Simulation summary

CC(O)CHC(CF₂)O(ads) → CHC(CF₂)O(ads) + CCO(ads) on Cu(111)
functional: rev-vdW-DF2
remark: this method missed its lab check; a lower path, on which other bonds change too, may exist
activation barrier from the adsorbed reactant: 0.79 eV

otherwise H-covered Si(110), band of the Si-H stretch of SiH bonded to three Si (one mode per cell) at the reacting site after the step GeH4(g) → GeH3* + H* (at two bonded surface atoms (bare Si and bare Si)), 1.3 nm² cell
functional: PBEsol
remark: not checked against measurements; the product may have lower forms
infrared intensity (per cell, field normal to the surface): 6.6 km/mol

non-crystalline In-Zn oxide of metal composition In:Zn = 1:2, O atom (bonded to 1 In and 3 Zn; 3.44 Å from the defect) at an O vacancy holding two H (charge +2; as one H on metal and a hydroxyl; the missing O was bonded to 2 In and 2 Zn; nearest metals Zn at 1.9 Å, In at 2.0 Å, In at 2.3 Å, Zn at 3.0 Å and Zn at 3.5 Å)
functional: r2SCAN
remark: such values missed their lab check; a learned potential made the glass; the sign means little, as η is near 1
quadrupole coupling C_Q of ¹⁷O: 2.61 MHz
field-gradient asymmetry η: 0.93

single Pd atom on unsupported pristine trigonal-prismatic (1H) monolayer MoS₂ at 4% equibiaxial tensile strain, at its adsorption site
functional: r²SCAN+rVV10
remark: this method missed its lab check
distance from the sheet's mid-plane: 2.72 Å

free-standing (100) film of 6 cation layers cut from body-centred tetragonal (P42/mnm) GaN, indices in the a, b, c = 5.5, 5.5, 3.2 Å setting, adsorbate-free
functional: one-shot HSE06 on r²SCAN+rVV10 orbitals and geometries
remark: not checked against measurements
surface energy (mean of both faces): 1.2 J/m2
energy relative to the bulk wurtzite (P63mc) phase: 321.9 meV per cation
energy of the crystal that it was cut from relative to the bulk wurtzite (P63mc) phase: 104.0 meV per cation

Al(C₂H₅)₃* + TiBr₄* ⟶ Al(C₂H₅)₃Br* + TiBr₃* step at the Al-terminated γ-TiAl (110) slab
functional: harmonic transition-state theory on RPBE//rev-vdW-DF2
remark: may include the slab's own magnetism; the saddle is only one stage's, and another may be higher; DFT didn't follow the whole path
log10 of the backward rate constant in s⁻¹ (300 °C, per site at unit coverages): 7.9

amorphous InGaZnO₄ with a low mass density of 5.24 g cm⁻³, O atom (bonded to 1 In and 2 Ga; 2.73 Å from the defect) at interstitial H (charge -1; as a hydroxyl; nearest metals In at 2.6 Å, Zn at 2.6 Å, Ga at 3.0 Å, Ga at 3.0 Å and Ga at 3.1 Å)
functional: LAK on r²SCAN geometries
remark: such values missed their lab check; a learned potential made the glass; metals trap two of the electrons, and in HSE06 such forms are almost never as stable as charge +1
quadrupole coupling C_Q of ¹⁷O: 4.19 MHz

1T-HfS₂, Zn interstitial defect
functional: DD-RSH-CAM + a hydrogenic model with r²SCAN's band mass
remark: a lower state may be missing; this method missed its lab check
transition level above valence band (+2/+1): 1.95 eV
transition level below conduction band (+2/+1): 0.10 eV
transition level above valence band (+1/0): 2.02 eV
transition level below conduction band (+1/0): 0.02 eV

Ta(110)-supported Au3 cluster, not reacted with the substrate
functional: RPBE
remark: the same calculation in r2SCAN+rVV10 missed its lab check
energy of the heaped or upright form less the flat-lying form: 1.49 eV

4H-SiC(0001), with one H on each top Si atom, after adsorbing 12.2 H per nm², removal of one surface atom as SiH4(g), simulation cell with a 0.98 nm² cross-section parallel to the surface
functional: HSE06//r²SCAN+rVV10
remark: not checked against measurements; a rebuilt layer, which a real surface needn't reach; an upper bound; on the hexagonally stacked one of this polytype's two terraces
removal energy (at the easiest site found, with any ligands taken from the surface): 2.33 eV

Ag at the coincidence-site interface formed by Cu(111) and wurtzite-type AlN(0001̄) with N termination, one solute per 0.72 nm² of interface, lattice-matched at 13:9 surface cells with a 13.9° twist, mismatch strain of -2.2% and -2.2% taken up by AlN
functional: PBEsol
remark: the same calculation in r2SCAN missed its lab check; an idealized interface, with no sites tried inside the AlN; the fracture surfaces are metastable; the conductor would break within itself first; includes a transfer of charge that parted faces wouldn't have
Rice-Wang change in the work of separation per solute atom (negative if embrittling) (solute on the AlN fracture surface): -0.36 eV

Ru(0001) (clean surface), reaction Hf(NMe2)4 → Hf(NMe2)3* + NMe2* (Hf(NMe2)4 = tetrakis(dimethylamido)hafnium) at a full inhibitor layer of HCOOH (bound by HCOOH → CHO2* + ½ H2; 7.6 per nm²), at a gas pressure of 10 Pa, in a 1.57 nm² simulation cell
functional: transition-state theory on rev-vdW-DF2//r²SCAN+rVV10
remark: not checked against measurements; from a constrained structure, not a true saddle; the inhibitors move aside, over an unknown barrier; with estimated vibrations
log10 of the rate constant of the reaction from the adsorbed state in s⁻¹ (250 °C): -40.7

Sr3Ge2N2 (P21/m), r2SCAN structure, axes b < a < c
functional: PBEsol
product ρλ of resistivity and mean free path (constant mean free path, from the conductivity's mean over directions): 50.7 ×10⁻¹⁶ Ω m²

gas-phase reaction ZrF₄ + N₂H₄ → Zr(NH₂NH)F₃ + HF
functional: transition-state theory with Eckart tunneling on ωB97M-V//ωB97X-D3(BJ)
remark: this method missed its lab check on rates
log10 of the reaction probability per collision (100 °C, high-pressure limit): -9.5
log10 of the reaction probability per collision (200 °C, high-pressure limit): -8.4
log10 of the reaction probability per collision (300 °C, high-pressure limit): -7.7
log10 of the reaction probability per collision (400 °C, high-pressure limit): -7.2

reaction SiH₂(NH₂)(g) + e⁻ → SiH(NH₂)⁺(g) + H(g) + 2e⁻
functional: B2GP-PLYP-D3(BJ)//ωB97X-D3(BJ)
remark: not checked against measurements
thermochemical threshold energy at 0 K: 10.51 eV

dissociative electron capture by gaseous SiH₂(NCO) to form the SiH₂⁻ anion and neutral NCO
functional: PBE0-D3(BJ)//ωB97X-D3(BJ)
remark: not checked against measurements
thermochemical threshold energy at 0 K: 2.94 eV

amorphous Ta2O5 with 4.7 OH per nm², H2 adsorbed on a full inhibitor layer of butylphosphonic acid (bound by BuPO3H2 + OH* → PC4H10O3* + H2O; 4.7 per nm²), 1.27 nm² cell, gas at 10 Pa
functional: transition-state theory on optB88-vdW//r²SCAN+rVV10
remark: r2SCAN+rVV10 missed its lab check on layers' densities and losses; one patch of a glass that a learned potential made; the reference surface relaxed to a lower form; the slab has a lower form
log10 of the equilibrium fractional coverage by the intact molecule, ignoring reactions (250 °C): -7.2

hydroxylated α-cristobalite SiO₂(101) (single silanols, 4.9 OH/nm²), surface O atom (bonded to Si, and to Zr of the adsorbate; 0.3 Å below the adsorbate-free surface's top heavy atom) beside the adsorbed product of the step O-SiMe3* + ZrCl4 → O-ZrCl3* + SiMe3Cl (earlier: SiMe3(NMe2) binds at O-H and loses NMe2 as HNMe2), θ = 0.61 nm⁻²
functional: r²SCAN+rVV10
remark: the product may have lower forms
bond length O-Si: 1.62 Å
bond length O-Zr (to the adsorbate): 1.93 Å

acetic acid adsorbed on chlorinated monoclinic HfO2(-111), with 2.3 terminal Cl and 6.9 bridging Cl per nm², molecular adsorption, coverage 0.76 nm⁻²
functional: HSE06-D3//r²SCAN+rVV10
remark: not checked against measurements
adsorption energy (negative if bound): -0.65 eV

Mn–Cu pair (neutral atoms, isolated), lowest state found, impact parameter b = 0, vs. E_cm
functional: scalar-relativistic ωB97M-V
remark: not checked against measurements
distance of closest approach (at 1000 eV): 0.523 Å
distance of closest approach (at 3000 eV): 0.3697 Å

amorphous InGaZnO_x (In/Ga/Zn molar ratio 1/3/2), O atom (bonded to 1 In and 3 Zn; 2.62 Å from the defect) at an O vacancy holding two H (charge +2; as one H on metal and a hydroxyl; the missing O was bonded to 1 Ga and 3 Zn; nearest metals Ga at 1.7 Å, Zn at 2.1 Å, Zn at 2.2 Å, Zn at 2.7 Å and Ga at 3.0 Å)
functional: HSE06 on r²SCAN geometries
remark: such values missed their lab check; a learned potential made the glass; includes a lasting rearrangement of the glass
quadrupole coupling C_Q of ¹⁷O: -2.48 MHz

F-43m 3C-SiC with P impurities filling 6.25% of the C sites (N_P = 3.0×10²¹ cm⁻³), neutral dopants in a periodic supercell, undoped r2SCAN lattice parameters, without SOC
functional: r2SCAN
remark: not checked against measurements
shift on doping of the lowest level into which the conduction band edge splits: -0.596 eV
spectral weight of the lowest level into which the conduction band edge splits: 32 %
shift on doping of the second-lowest level into which the conduction band edge splits: -0.013 eV
spectral weight of the second-lowest level into which the conduction band edge splits: 66 %

hydroxylated ZrO₂(1̄11) in the monoclinic phase, with 4.5 bridging OH/nm², MoO2Cl2 adsorbed on a full inhibitor layer of butanal (bound by butanal + H* → C4H9O*; 3.0 per nm²), less one molecule per cell,, at a gas pressure of 10 Pa, in a 1.33 nm² simulation cell
functional: transition-state theory on optB88-vdW//r²SCAN+rVV10
remark: not checked against measurements; with estimated vibrations
log10 of the equilibrium fractional coverage by the intact molecule, ignoring reactions (400 °C): -0.1

first transition state in the aqueous cleavage of the Si-Si bond of Si(SiH3)2(OH)-SiH3 (a cluster model of silicon) by HF, 1 further explicit water, etchant at 1 mol/L, associative path; at this point: Si-F forms and H transfer
functional: B3LYP-D4/C-PCM
Si-Si distance (bond to the leaving group): 2.339 Å
magnitude of the imaginary frequency: 202 cm-1
Si-F distance (forming bond): 2.235 Å
angle between the forming bond and the bond to the leaving group: 79 degrees

the reaction Rh(acac)3(g) + 7/2 CH3CH(CH3)OH(g) → Rh(s) + Hacac(g) + 7/2 CH3C(CH3)O(g) + 4 CH3CHO(g) + C2H4(g), Hacac: acetylacetone (enol), acac: acetylacetonate
functional: r²SCAN+rVV10//rev-vdW-DF2
remark: this method missed its lab check, putting depositions too far uphill
electronic reaction energy: 4.48 eV
reaction free energy with each gas at 1 bar (200 °C): -0.71 eV
reaction free energy with each gas at 1 bar (300 °C): -1.65 eV
reaction free energy with each gas at 1 bar (400 °C): -2.59 eV

Ga₂O₃ (amorphous), Ga atom (neighbours O at 1.77, 1.86 and 1.92 Å; H at 1.56 Å; nearest metal Ga at 2.94 Å; 1.56 Å from the defect) at an O vacancy holding two H (charge 0; as two H on metals; the missing O was bonded to 4 Ga; nearest metals Ga at 1.8 Å, Ga at 2.1 Å, Ga at 2.2 Å, Ga at 2.3 Å and Ga at 3.2 Å)
functional: r²SCAN ΔSCF
remark: not checked against measurements; a learned potential made the glass
core-level Ga 2p binding-energy shift (relative to its element's mean in the defect-free film): -0.12 eV

TiO₂ in the rutile structure, monodomain epitaxial (001) film, misfit strain +0.5%, P42/mnm symmetry, a ≤ b in the ideal rutile setting, at 0 K and constant strain
functional: LDA
remark: the same calculation in r2SCAN+rVV10 missed its lab check; undoped rutile TiO2 comes out much too soft
mean static permittivity: 288
static permittivity normal to the film: 406
static permittivity along a: 229
static permittivity along b: 229
static permittivity along c: 406

Si-substituted Pca2₁ ZrO₂, 6.25% of cation sites, single-domain (001) epitaxial film at -1% in-plane biaxial strain, single Zr₃₀Si₂O₆₄ SQS, 1 ∥ long axis, 3 ∥ polarization defined relative to the fluorite phase
functional: LDA
remark: not checked against measurements
elastic constant C44: 71 GPa
elastic constant C55: 49 GPa
elastic constant C66: 101 GPa

Cr–Ga pair (neutral atoms, isolated), lowest potential curve found, separated-atom asymptote set to zero
functional: scalar-relativistic r²SCAN
remark: not checked against measurements
interaction energy (1.2 Å apart): 38.96 eV
interaction energy (1.3 Å apart): 25.08 eV
interaction energy (1.4 Å apart): 16.24 eV
interaction energy (1.5 Å apart): 10.59 eV
interaction energy (1.6 Å apart): 6.794 eV
interaction energy (1.8 Å apart): 2.306 eV

reaction Hdmap* → dmap* + H* on Ni/Si-terminated NiSi(111), Hdmap: 1-dimethylamino-2-propanol, dmap: 1-dimethylamino-2-propoxide
functional: harmonic transition-state theory on r²SCAN+rVV10//rev-vdW-DF2
remark: the same calculation in rev-vdW-DF2 missed its lab check on barriers
log10 of the forward rate constant in s⁻¹ (200 °C): 9.3
log10 of the forward rate constant in s⁻¹ (300 °C): 9.7
log10 of the forward rate constant in s⁻¹ (400 °C): 10.0
log10 of the backward rate constant in s⁻¹ (300 °C, per site at unit coverages): -4.1
log10 of the reaction probability per collision from the gas (300 °C): 0.0

reaction H2O* + O* → 2 OH* on Mo(110) precovered with 10.7 O per nm², 1.12 nm² of surface per periodic cell
functional: rev-vdW-DF2
remark: this method missed its lab check on clean surfaces' barriers; the layer has a lower arrangement that the search missed
reverse activation barrier from the separately adsorbed products: 0.89 eV
energy of the transition state less that on the clean surface, both relative to the gas: 0.55 eV

Cs single atom on pristine GaS monolayer, free-standing
functional: HSE06+rVV10 on r²SCAN+rVV10 geometries
remark: not checked against measurements
barrier to pass through the sheet from where it lands: 5.86 eV